{"formula": "threefold-coordinated Si atom bonded to two Si and one O, close to the SiO2/Si(001) interface", "case": "1.2 Å into the Si from interface 1, total charge 0, reaction: Si-H → bare Si + H in a nearby bond", "xc": "r²SCAN", "remark": "one path at one site in one model; only H's modes are counted; the same calculation in HSE06 missed its lab check", "zero-point energy contribution to the forward reaction barrier for hydrogen (¹H) [eV]": -0.067, "zero-point energy contribution to the forward reaction barrier for deuterium [eV]": -0.047, "zero-point energy correction to the reverse barrier for hydrogen [eV]": -0.047, "ZPE correction to the reverse activation energy (D) [eV]": -0.033, "ZPE correction to the reaction energy (H) [eV]": -0.020, "ZPE(final state) − ZPE(initial state), D isotope [eV]": -0.014}